DFT results

- AlSb (F-43m), C on Al's site, charge -1, no free-carrier scattering: PBEsol (partly with r²SCAN force constants) + T-matrix and Boltzmann transport (remark: the same calculation in r2SCAN missed its lab check on dopants that give free carriers; the defect's scattering is probably a little low; from a small supercell, whose images affect the defect strongly) threshold defect concentration (lowering the lattice thermal conductivity at 300 K by 10%) 1.6e+19 cm⁻³, threshold defect concentration (lowering the lattice thermal conductivity at 300 K by 50%) 2e+20 cm⁻³
- m-hafnium oxide, point defect Co_Hf, defects with charge -2 and 3 unpaired electrons, no phonon scattering by free carriers, mean over crystal directions: HSE06 (partly with r²SCAN force constants) + T-matrix and Boltzmann transport (remark: the same calculation in r2SCAN missed its lab check on dopants that give free carriers; the defect's scattering is probably a little low; leaves out scattering by the defect's spin or reorientation; the host's anharmonic force constants fit less well than usual) threshold defect concentration (lowering the lattice thermal conductivity at 300 K by 10%) 6.8e+19 cm⁻³, threshold defect concentration (lowering the lattice thermal conductivity at 300 K by 50%) 1e+21 cm⁻³
- ZnO, potassium-on-zinc substitution, -1 charge state, excluding phonon scattering by free carriers, isotropic average: HSE06 (partly with r²SCAN force constants) + T-matrix and Boltzmann transport (remark: the same calculation in r2SCAN missed its lab check on dopants that give free carriers; the defect's scattering is probably a little low) threshold defect concentration (lowering the lattice thermal conductivity at 300 K by 10%) 1.3e+19 cm⁻³, threshold defect concentration (lowering the lattice thermal conductivity at 300 K by 50%) 2.3e+20 cm⁻³
- c-indium oxide, point defect N_O, q = -1, without phonon-carrier scattering: r²SCAN + T-matrix and Boltzmann transport (remark: this method missed its lab check on dopants that give free carriers; the defect's scattering is probably a little low) threshold defect concentration (lowering the lattice thermal conductivity at 300 K by 10%) 7.6e+20 cm⁻³
- indium gallium zinc oxide (ZnInGaO4) (R3m), point defect Ce_In, ordered host, defect charge +1, carrier scattering of phonons omitted, direction-averaged: r²SCAN + T-matrix and Boltzmann transport (remark: this method missed its lab check on dopants that give free carriers; the defect's scattering is probably a little low; the real, disordered material conducts heat much less well) threshold defect concentration (lowering the lattice thermal conductivity at 300 K by 10%) 1.4e+20 cm⁻³